Simulation summary

DFT (PBEsol) run on H-passivated Si(111) surface with one H bonded to each top-layer Si, band of the twist of CH2 bonded to C and N (3 modes per cell) at the reacting site after the step Si-H* + Hf(NEtMe)4 → Si-Hf(NEtMe)3* + HNEtMe, slab model with a cell area of 1.2 nm² (remark: not checked against measurements; the product may have lower forms) finished: IR intensity per cell with the field normal to the surface = 1.1 km/mol